Calculated properties

An Al_Co center in Be2MnCo in Fm-3m (substitution level 1/8) was studied in PET-OMat-S (machine-learned potential), where its energy of substitution equals 0.58 eV.

Within PBEsol, a S_P center in zincblende BP in F-43m (substitution level 1/27) (remark: doubtful) is found to have an energy of substitution of 1.51 eV.

Within optB88-vdW, Nb substituting for Ti in 1T-TiSe2 in P-3m1 (under -3.6% of biaxial strain in the (0001) plane, 1 in 9) (remark: doubtful: it includes the strain energy of another functional's geometry) is found to have an energy of substitution of 0.99 eV.

Within MACE-MPA-0 (machine-learned potential), a Ti_Sb center in Na3SbSeS3 in R3m (substitution level 1/4) (remark: doubtful: it relaxed to a cell whose proportions differ from the given one's by over 8%) is found to have an energy of substitution of -2.52 eV.

An As_Te center (site 2 of 3) in ordered MoS0.5Te1.5 in P3m1 (substitution level 1/12) was studied in SCAN (remark: doubtful: it includes the strain energy of another functional's geometry), where its energy of substitution equals 0.71 eV.

Within PBEsol, a Cu_Cd center in CdZn5STe5 in P3m1 (substitution level 1/4) is found to have an energy of substitution of 0.60 eV.

Bi substituting for Te (site 3 of 6) in Hg2ZnTe3 in P1 (1 in 12) was studied in PBE (remark: doubtful: it includes the strain energy of another functional's geometry), where its energy of substitution equals 1.33 eV.

Within r2SCAN, a Pd_Cu center in Be8Cu2MgCd in P-4m2 (substitution level 1/8) (remark: doubtful: it includes the strain energy of another functional's geometry) is found to have an energy of substitution of -1.76 eV.